Computed values

Ta on Zn's site in ZnTe (space group F-43m) was studied in r2SCAN+rVV10, where its nearest-neighbour Ta–Te distance, charge state +2 equals 2.68 Å, its distance of the Ta atom from the lattice site, charge +2 equals 0.07 Å, its nearest-neighbour Ta–Te distance, charge state +1 equals 2.73 Å, its distance of the Ta atom from the lattice site, charge +1 equals 0.06 Å, its nearest-neighbour Ta–Te distance, charge state 0 equals 2.73 Å and its distance of the Ta atom from the lattice site, charge 0 equals 0.15 Å.
Within HSE06, a Ta interstitial in α-As<sub>2</sub>Te<sub>3</sub> (remark: this charge state isn't settled) is found to have a nearest-neighbour Ta–Te distance, charge state +5 of 2.61 Å, a nearest-neighbour Ta–Te distance, charge state +3 of 2.54 Å and a nearest-neighbour Ta–As distance, charge state 0 of 2.66 Å.
Within HSE06, Ta at the Bi position in BiSbTe<sub>3</sub> (space group #10) (atomically ordered alloy) is found to have a nearest-neighbour Ta–Te distance, charge state +2 of 2.77 Å, a distance of the Ta atom from the lattice site, charge +2 of 0.24 Å, a nearest-neighbour Ta–Te distance, charge state +1 of 2.79 Å, a distance of the Ta atom from the lattice site, charge +1 of 0.22 Å, a nearest-neighbour Ta–Te distance, charge state 0 of 2.81 Å and a distance of the Ta atom from the lattice site, charge 0 of 0.20 Å.
Within r2SCAN+rVV10, a Ta interstitial in rhombohedral Sb<sub>2</sub>Te<sub>3</sub> (space group #166) (remark: this charge state isn't settled) is found to have a nearest-neighbour Ta–Te distance, charge state +1 of 2.55 Å.
Within r2SCAN+rVV10, a Ta interstitial in trigonal Te is found to have a nearest-neighbour Ta–Te distance, charge state +3 of 2.64 Å, a nearest-neighbour Ta–Te distance, charge state +2 of 2.63 Å, a nearest-neighbour Ta–Te distance, charge state +1 of 2.57 Å, a nearest-neighbour Ta–Te distance, charge state 0 of 2.62 Å and a nearest-neighbour Ta–Te distance, charge state -1 of 2.60 Å.
Within DD-RSH-CAM, Ta at the Mo position in 2H-MoTe<sub>2</sub> is found to have a nearest-neighbour Ta–Te distance, charge state 0 of 2.75 Å and a distance of the Ta atom from the lattice site, charge 0 of 0.01 Å.